Simulation summary

According to PBEsol on HSE06 geometries, the hydrogen–zirconium complex (H_i–Zr_Al) in wurtzite AlN (P6_3mc) (charge -1, spin 1/2, about Cs symmetry, nucleus: Al with 4 N at 1.83 to 1.91 Å, 5.31 Å from the atom with the most spin) (remark: the isotropic part lacks core polarization) has a ²⁷Al isotropic hyperfine coupling constant of 28.7 MHz and a ²⁷Al dipolar hyperfine coupling b (A∥ = a_iso + 2b) of 0.94 MHz.
According to r²SCAN on HSE06 geometries, C on Al's site next to Mg on Al's site in alpha-Al2O3 (R-3c) (charge +2, spin 1, about C1 symmetry, nucleus: Al with 6 O at 1.79 to 2.01 Å, 3.3 Å from the atom with the most spin) (remark: the isotropic part lacks core polarization) has a ²⁷Al isotropic hyperfine coupling constant of -12.4 MHz and a ²⁷Al dipolar hyperfine coupling b (A∥ = a_iso + 2b) of 0.51 MHz.